LDA + Landauer transport run on C40 VSi2(0001)/O/C40 VSi2(0001) junction with 7 O atoms/nm², listed from the bottom up, close-packed rows parallel (remark: the same calculation in r2SCAN missed its lab check on sharp joins of pure metals; an idealized interface; its magnetic state is unsure; a lower structure may exist) finished: specific resistance of one spin channel alone (spin up) = 6.21 fΩ m², specific resistance of one spin channel alone (spin down) = 5.80 fΩ m²
PBEsol + Landauer transport run on the (33-65) twin boundary in WC-type TaN (remark: the same calculation in r2SCAN missed its lab check on pure metals' clean boundaries; a lower structure may exist; sensitive to the cell, as the crystal has few channels; its magnetic state is unsure) finished: specific resistance of one spin channel alone (spin up) = 92.3 fΩ m², specific resistance of one spin channel alone (spin down) = 92.3 fΩ m²
r2SCAN + Landauer transport run on Mn solute at the Σ5(001) twist GB in bcc Mo, substituting for Mo, 2.01 solute atoms per nm² (remark: this method missed its lab check on pure metals' clean boundaries; what a magnetic solute adds depends strongly on the functional; the functionals differ on the solute's moment; may not be converged) finished: specific resistance of one spin channel alone (spin up) = 2.34 fΩ m², specific resistance of one spin channel alone (spin down) = 2.26 fΩ m²